Simulation summary

| Compound | System | Method | Remark | ΔEB(Zn 2p) with respect to the pristine-film Zn average [eV] |
|---|---|---|---|---|
| glassy InGaZnO₄ | Zn atom (with a share of the trapped electrons; neighbours O at 1.96, 2.01 and 2.12 Å; nearest metal Ga at 2.35 Å; 2.63 Å from the defect) at interstitial H (charge -1; as a hydroxyl; nearest metals Zn at 2.3 Å, Zn at 2.5 Å, Ga at 2.6 Å, Zn at 2.6 Å and Ga at 2.7 Å) | r²SCAN ΔSCF | not checked against measurements; a learned potential made the glass; metals trap two of the electrons, and in HSE06 such forms are almost never as stable as charge +1; without the cell's charged background, about 0.2 eV higher per unit of positive charge | -0.07 |